According to MS1, the (100) surface of VOF [Pnma] (10.5 Å film) has a CBM depth below vacuum of 3.48 eV.
At the DFT (PBEsol) level, Cs1 S2 Yb1(11-20) [R-3m, no. 166] (5.9 Å film) (remark: 4f levels left out) shows a CBM depth below vacuum of 2.13 eV.
According to HLE17, Ag2 B2 S1 Se3(100) [C2, no. 5] (13.5 Å film) has a CBM depth below vacuum of 4.70 eV.
According to DFT (PBEsol), Al2 Ca1 Te4(100) [P4/nbm, no. 125] (8.0 Å film) has a CBM depth below vacuum of 3.75 eV.